| Compound | Symmetry | Case | Theory | Remark | Result |
|---|---|---|---|---|---|
| CdZnPb2As4 | I-4 | - | DFT (r2SCAN) | - | D(E) averaged from about 0.4 eV below to about 0.4 eV above E_F 0.091 states/eV per atom |
| YSc2AlN4 | R-3m | V_Al (q = 0), 32-atom cell | DFT (r2SCAN) | doubtful: the moment doesn't fit the electron count, so bands are partly filled on this k-mesh | net μ_spin per cell 2.663 μB; largest single-site spin moment (m_max) 0.354 μB |
| HfCo6As4 | P-6m2 | - | PBEsol+DMFT | - | maximum long-time d-shell magnetic moment in the paramagnetic phase 0.213 μB; instantaneous d-shell moment (maximum over sites) 1.394 μB |
| Mg3Y3CuZnAl | P-6 | V_Y (q = 0), 27-atom cell | DFT-PBEsol | - | D(E) averaged from about 0.4 eV below to about 0.4 eV above E_F 0.775 states/eV per atom |
| MnBiVO5 | P-1 | W substituting for V, 1 in 4 | EV93 | - | net μ_spin per cell 1.005 μB; largest single-site spin moment (m_max) 4.461 μB |
| Mg5Pd | P4/mmm | V_Mg (q = 0) (site 2 of 3), 24-atom cell | rMS-RPBEl | - | D(E) averaged from about 0.4 eV below to about 0.4 eV above E_F 0.373 states/eV per atom |
| Nb3W3Mo | Cm | V_W (q = 0) (site 1 of 3), 28-atom cell, from the pure elements | PET-OMAD-S (machine-learned potential) | - | formation energy 3.68 eV |
| H-type La2Si2O7 | P-1 | Y substituting for La (site 1 of 4), 1 in 8 | DFT-PBEsol | - | ΔE_sub 0.34 eV |